DFT results

DFT (r2SCAN) gives monoclinic Al2 Hg1 Li2 S5 (C2, #5) a rigidity modulus of 22 GPa and an elastic modulus of 57 GPa.

DFT (r2SCAN) gives rhombohedral Al4 Ge1 Pd3 (R3m, #160) a rigidity modulus of 49 GPa and an elastic modulus of 130 GPa.

DFT (r2SCAN) gives orthorhombic O6 Rb1 W2 (Cmmm, #65) a rigidity modulus of 49 GPa and an elastic modulus of 127 GPa.

DFT (r2SCAN) gives triclinic Gd1 Mg6 N1 O11 Sr5 (P1̄, #2) a rigidity modulus of 68 GPa and an elastic modulus of 170 GPa.

DFT (r2SCAN) gives tetragonal B8 N24 Na1 Sr23 (P4/mmm, #123) a rigidity modulus of 20 GPa and an elastic modulus of 54 GPa.

r²SCAN+U+rVV10 predicts that triclinic Ca1 Ni2 O5 (P1̄, #2) has a rigidity modulus of 57 GPa and an elastic modulus of 150 GPa.

DFT (r2SCAN) predicts that cubic Na1 Pd2 (Fd3̄m, #227) has a rigidity modulus of 45 GPa and an elastic modulus of 117 GPa.

DFT (r2SCAN) gives CuCo2O3(OH) (P21/m) a rigidity modulus of 70 GPa and an elastic modulus of 183 GPa.

DFT (r2SCAN) predicts that orthorhombic Au1 Ga1 Pt1 Si1 (Pmn2₁, #31) has a rigidity modulus of 41 GPa and an elastic modulus of 112 GPa.

r²SCAN+rVV10 predicts that monoclinic Ir1 Sn1 Te1 (P2₁/c, #14) has a rigidity modulus of 75 GPa and an elastic modulus of 188 GPa.

DFT (r2SCAN) predicts that Ba4Sc2Zr2O11 (P4/mmm) has a rigidity modulus of 77 GPa and an elastic modulus of 194 GPa.

DFT (r2SCAN) gives orthorhombic N33 Ti28 (Fmmm, #69) a rigidity modulus of 171 GPa and an elastic modulus of 419 GPa.